Calculated properties

* gas-phase reaction MoOF4 + Si(NH2)3 → MoF4 + Si(O)(NH2)3, second reactant: a molecular model of a K centre, which is a threefold Si with an unpaired electron; surface modeled: silicon nitride: ωB97M-V on a saddle from the learned potential OrbMol-v2 (remark: not checked against measurements; DFT didn't confirm this saddle) transition-state electronic energy relative to the separated reactants (doublet path, step 2 of 2) 64.0 kJ/mol
* oxidative addition reaction IrCl(CO)2 + Si2H6 → Ir(SiH3)2Cl(CO)2 in the gas phase: ωB97M-V on a saddle from the learned potential OrbMol-v2 (remark: not checked against measurements; DFT didn't confirm this saddle) singlet transition-state energy without ZPE relative to the free reactants -84.0 kJ mol⁻¹
* gas-phase reaction SiCl(CH3)3 + Si(OCH3)(OSiH3)3 → Si(CH3)3(OSi(OSiH3)3) + CH3Cl, second reactant: a molecular model of a methoxy group; surface modeled: silica: ωB97M-V on a saddle from the learned potential OrbMol-v2 (remark: not checked against measurements; DFT didn't confirm this saddle) saddle-point electronic energy relative to the reactant asymptote on the singlet PES (step 1 of 2) 105.0 kJ mol⁻¹
* gas-phase protolysis Ru(CH3)Cp(CO)2 + HCl → RuCpCl(CO)2 + CH4: PW6B95-D3(BJ) on a saddle from the learned potential OrbMol-v2 (remark: not checked against measurements; DFT didn't confirm this saddle) saddle-point electronic energy relative to the reactant asymptote on the singlet PES (step 2 of 2) 53.7 kJ mol⁻¹
* gas-phase reaction TiBr4 + HCOOH → Ti(HCOO)Br3 + HBr: ωB97M-V on a saddle from the learned potential OrbMol-v2 (remark: not checked against measurements; DFT didn't confirm this saddle) singlet transition-state energy without ZPE relative to the free reactants 27.5 kJ mol⁻¹
* gas-phase ligand-exchange reaction In(CH3)3 + Zn(C2H5)2 → In(C2H5)(CH3)2 + Zn(C2H5)(CH3): r2SCAN-D4 on a saddle from the learned potential OrbMol-v2 (remark: not checked against measurements; DFT didn't confirm this saddle) singlet transition-state energy without ZPE relative to the free reactants -27.1 kJ mol⁻¹
* addition channel of the gas-phase WO2Cl2 + NH3 reaction leading to W(NH2O)(OH)Cl2: PBE0-D3(BJ) on a saddle from the learned potential OrbMol-v2 (remark: not checked against measurements; DFT didn't confirm this saddle; strong spin-orbit coupling is left out) saddle-point electronic energy relative to the reactant asymptote on the singlet PES (step 1 of 2) 376.1 kJ mol⁻¹
* the gas-phase ligand exchange TiI4 + Al(CH3)3 → Ti(CH3)I3 + Al(CH3)2I: ωB97M-V on a saddle from the learned potential OrbMol-v2 (remark: not checked against measurements; DFT didn't confirm this saddle) saddle-point electronic energy relative to the reactant asymptote on the singlet PES (step 2 of 2) -30.1 kJ mol⁻¹
* the gas-phase abstraction InCl3 + SiCl3 → InCl2 + SiCl4: PBE0-D3(BJ) on a saddle from the learned potential OrbMol-v2 (remark: not checked against measurements; DFT didn't confirm this saddle) electronic energy of the doublet transition state relative to the separated reactants -27.6 kJ mol⁻¹
* gas-phase ligand exchange IrCp(CO)2 + Al(CH3)3 → Ir(CH3)(CO)2 + Al(CH3)2Cp: ωB97M-V on a saddle from the learned potential OrbMol-v2 (remark: not checked against measurements; DFT didn't confirm this saddle) saddle-point electronic energy relative to the reactant asymptote on the singlet PES (step 2 of 2) 5.6 kJ mol⁻¹
* the gas-phase abstraction AlH(CH3)2 + Cl → Al(CH3)2 + HCl: ωB97M-V on a saddle from the learned potential OrbMol-v2 (remark: not checked against measurements; DFT didn't confirm this saddle) electronic energy of the doublet transition state relative to the separated reactants -82.0 kJ mol⁻¹
* the gas-phase silylation SiH3N(CH3)2 + SiHCl3 → SiH3SiCl3 + HN(CH3)2: PW6B95-D3(BJ) on a saddle from the learned potential OrbMol-v2 (remark: not checked against measurements; DFT didn't confirm this saddle) saddle-point electronic energy relative to the reactant asymptote on the singlet PES (step 2 of 2) 89.1 kJ mol⁻¹
* reaction RhCl3(g) + SiH4(g) → Rh(SiH3)Cl2(g) + HCl(g): r2SCAN-D4 on a saddle from the learned potential OrbMol-v2 (remark: not checked against measurements; DFT didn't confirm this saddle; a ground state's spin is unsure) saddle-point electronic energy relative to the reactant asymptote on the singlet PES (step 1 of 2) -81.5 kJ mol⁻¹, saddle-point electronic energy relative to the reactant asymptote on the singlet PES (step 2 of 2) -100.3 kJ mol⁻¹
* the gas-phase addition MoO2F2 + CH4 → Mo(CH3O)(OH)F2: PW6B95-D3(BJ) on a saddle from the learned potential OrbMol-v2 (remark: not checked against measurements; DFT didn't confirm this saddle) singlet transition-state energy without ZPE relative to the free reactants 315.8 kJ mol⁻¹
* addition channel of the gas-phase CrO2Cl2 + HCl reaction leading to CrO(OH)Cl3: PW6B95-D3(BJ) on a saddle from the learned potential OrbMol-v2 (remark: not checked against measurements; DFT didn't confirm this saddle) singlet transition-state energy without ZPE relative to the free reactants 110.3 kJ mol⁻¹
* gas-phase reaction Si(OCH3)3(CH2CH2CH3) + SiH(NH2)3 → SiH(OCH3)2(CH2CH2CH3) + Si(NH2)3(OCH3), second reactant: a molecular model of a hydride on nitride; surface modeled: silicon nitride: PBE0-D3(BJ) on a saddle from the learned potential OrbMol-v2 (remark: not checked against measurements; DFT didn't confirm this saddle) singlet transition-state energy without ZPE relative to the free reactants 62.2 kJ mol⁻¹